First-principles data

1. LaCrTeO6 [P-31c, No. 163]: r²SCAN+U atomic volume 13.4 Å³/atom
2. Ba2Ca2Sb2O [I4/mmm, No. 139]: r2SCAN ion-clamped dielectric constant (r²SCAN) 8.00
3. Na4B5C5 [Cm]: r2SCAN calculated density 2.41 g cm⁻³, E_hull (compound itself excluded from the hull) 47 meV/atom, cohesive energy E_c 5.34 eV atom⁻¹, density of states at the Fermi level 0.19 per eV per atom
4. orthorhombic CaGe2O5: HSE06 maximum directional lattice thermal conductivity κ_lat at room temperature (BTE with HSE06 force constants) 10.90 W/mK, increase in lattice thermal conductivity on isotopic purification at room temperature (HSE06) 1.8 %
5. baddeleyite-type titanium dioxide [P2_1/c, No. 14]: r²SCANh net magnetic moment μ 0.00 μ_B/atom
6. LiWOsGa [F-43m, No. 216]: r2SCAN net magnetic moment μ 0.00 μ_B/atom
7. beta-SeO2 [Pmc21]: r²SCAN+rVV10 lattice thermal conductivity along the a axis at room temperature from the Boltzmann transport equation with r2SCAN 3.33 W/mK, component of the lattice thermal conductivity tensor along b at room temperature (DFT-r2SCAN, BTE) 1.28 W/mK, κ_L,c(300 K) from DFT (r2SCAN) + phonon BTE 1.06 W/mK, cutoff MFP giving half of the total lattice thermal conductivity at room temperature by the BTE with the r2SCAN meta-GGA 3.0 nm, direction-averaged phonon thermal conductivity of the isotopically pure crystal at room temperature from the Boltzmann transport equation with r2SCAN 1.90 W/mK, four-phonon contribution to the total scattering rate of heat-carrying phonons at room temperature (BTE, r2SCAN) 26.0 %
8. CaPdO2 [P4/mmm, No. 123]: r²SCAN with spin-orbit coupling E_inv (r2SCAN, negative for inverted bands) 0.08 eV
9. Zn2W3O8 [P6_3mc, No. 186]: r2SCAN elastic shear modulus 76 GPa, Young's modulus of elasticity 201 GPa
10. Sc2Zr3Sb3 [P63/mcm]: r2SCAN (remark: the magnetic order is undecided) highest magnetic moment on any atom 0.33 Bohr magnetons, magnetization 0.00 T, absolute value of the spin polarization at E_F 0.00 %, energetic preference for ferromagnetism over the lowest-lying alternative ordering -1.9 meV per magnetic atom
11. Pd2Cu11Zn7 (001) surface [I4/mmm, No. 139]: r2SCAN γ_surf 1.33 J/m^2
12. Tl4WO5 [I4, No. 79]: HSE06 theoretical smallest direct gap 2.92 eV
13. KCu3O2 [C2/m, No. 12]: HSE06 theoretical bandgap energy 2.37 eV
14. CsBaYWO6 (100) surface [F-43m, No. 216]: r2SCAN E_vac − E_VBM 4.18 eV
15. Tb2Fe3Al [P63/mmc], double counting: fixed, bands: r2scan, kelvin: 600: r²SCAN+DMFT at 600 K with a fixed double counting relative change in ρ at one-tenth of the assumed scattering rate 10 %, paramagnetic DMFT electronic thermal conductivity at 600 K 11.2 W/mK
16. Cs2NaCdBiTe [Pmc2_1, No. 26]: HSE06 with spin-orbit coupling E_g^dir − E_g (HSE06+SOC) 0.01 eV